First-principles data

orthorhombic Al₄O₇V (space group Cmcm); r2SCAN; a-axis length: 12.79 Å; unit cell dimension b: 7.149 Å; c: 5.988 Å
rhombohedral CaCu₃ (space group R3̄m); r2SCAN; a-axis length: 4.126 Å; c: 14.72 Å
InGa2AlP4 (space group P-42m), Ge substituting for Ga, 1 in 8; r2SCAN; a-axis length: 5.586 Å; c: 5.587 Å; average of the 4 shortest interatomic distances from the doping site: 2.440 Å; relative change in volume per atom: 1.006 %
B3 aluminum antimonide, Na substituting for Al, 1 out of 16; r2SCAN; a-axis length: 6.213 Å; average of the 4 shortest interatomic distances from the doping site: 2.921 Å; relative change in volume per atom: 1.747 %